First-principles data

AM05 run on ZrVSe₄ (Pc, no. 7), neutral vanadium self-interstitial, relative to the pure elements, supercell of 24 atoms (remark: doubtful: it includes the strain energy of another functional's geometry) finished: formation enthalpy = -0.4 eV
GGA-PBE run on InGa3As2Sb2 (Cm) finished: volume per atom = 29 Å^3/atom
GGA-PBEsol run on Mg₂Zn₃O₅ (R3m, no. 160) finished: a-axis length = 3.232 Å, cell parameter along the c axis = 39.31 Å
DFT-LDA run on TaWMo2 (Cmm2) (remark: doubtful: it includes the strain energy of another functional's geometry) finished: formation energy = 0.0 eV per atom